DFT results

formula; symmetry; theory; result
Ca(OH)2; P-3m1; r2SCAN+rVV10; "Fröhlich electron–LO-phonon coupling constant α for the conduction band 2.66; Eb of the large electron polaron 190.0 meV; Fröhlich coupling constant for holes 5.46; large hole polaron binding energy 406.1 meV; ε_static (polaron model input) 9.2; mean longitudinal optical phonon energy ħω_LO 69 meV"
phosphorus oxynitride (PON); I-4m2; r2SCAN; "Fröhlich electron–LO-phonon coupling constant α for the conduction band 1.40; Eb of the large electron polaron 167.4 meV; mp* (large electron polaron) 0.708 m_e; Fröhlich coupling constant for holes 2.94; large hole polaron binding energy 358.4 meV; Fröhlich polaron mass for holes 4.346 m_e"